Calculated properties

Q: What does hybrid DFT (HSE06) give for cubic TiNH in F4̄3m?
A: The calculated direct gap Eg,dir is 1.416 eV.